Formula	Case	Method	Remark	lg(r_net / s⁻¹) per site, competing pathways excluded, T = 150 °C	lg(r_net / s⁻¹) per site, competing pathways excluded, T = 250 °C	lg(r_net / s⁻¹) per site, competing pathways excluded, T = 350 °C	lg(r_net / s⁻¹) per site, competing pathways excluded, T = 450 °C
amorphous SiO2 with a methylated surface, used as a model of SiOCH, having 2.8 Si-CH3 and 1.4 OH per square nanometer	reaction PH2(tBu) → C4H10P* + H* (by P-H scission, with the H going to the surface's O, opening one of the surface's Si-O bonds; PH2(tBu) = (tert-butyl)phosphine), at a gas pressure of 10 Pa, in a 1.45 nm² simulation cell	transition-state theory on rev-vdW-DF2//r2SCAN+rVV10	this method missed its lab check on sticking probabilities; one patch of a glass that a learned potential made; the product can fall back, so it assumes a further step that takes 1 s; the slab may have a lower form; with estimated vibrations	-33.3	-29.7	-27.2	-25.4